First-principles data

| Crystal | Space group | Case | Theory | Remark | Result |
|---|---|---|---|---|---|
| (0001)-cut slab of B4 (wurtzite, P63mc) AlN with 7 cationic layers and vacuum on both sides | - | 2×2 supercell, 3 × (OH⁻ on the +P face, H⁺ on the −P face), 1 Y_Al per 33 Å² cell in the outermost +P cation layer | r2SCAN on r2SCAN+rVV10 geometries | the same calculation in r2SCAN+rVV10 missed its lab check; includes a lasting rearrangement of the host | dopant segregation energy E_seg referenced to the film's middle layers (negative when segregation is favoured) -3.806 eV per Y |
| SiF2(CH3)(N(CH3)2)(g) + HF(g) → SiF3N(CH3)2(g) + CH4(g) | - | - | ωB97X-D3(BJ) | - | internuclear separation of the reacting Si–C bond in the first reactant 1.84 Å; Mayer bond order of the reacting Si-C bond in the first reactant 1.15; atomic charge of Si in the first reactant from Hirshfeld population analysis 0.52 e; reacting H-F bond distance in reactant 2 0.93 Å; Mayer bond order in reactant 2 of the H–F bond involved in the reaction 0.97 |
| bixbyite (Ia-3) Y2O3 with a hydroxylated (111) face carrying bridging OH at an areal density of 3.1 nm⁻² | - | N atom (in C6H18N3Ti; bonded to 2 C and Ti, and to Y of the surface; one of 2 alike) of the adsorbed product of the step O-H* + Ti(NMe2)4 → O-Ti(NMe2)3* + HNMe2, 0.52 nm⁻² coverage | HSE06 ΔSCF on r2SCAN+rVV10 geometries | not checked against measurements; the product may have lower forms | N 1s binding energy shift relative to N bonded to 2 C and Ti in gas-phase TDMAT -0.58 eV |
| Cu (copper) | No. 225 | I atom adsorption on the (100) surface, step-site I bonded to 2 edge Cu, non-reconstructed (9 -1 1) slab, steps ∥ [011], 11.4 Å terraces, 7.6 Å of step per adsorbate | GGA-PBEsol | - | vertical distance above the unrelaxed step edge 1.80 Å; Δx from the unrelaxed step edge (+x towards the lower terrace) 1.10 Å; closest I-Cu contact 2.51 Å |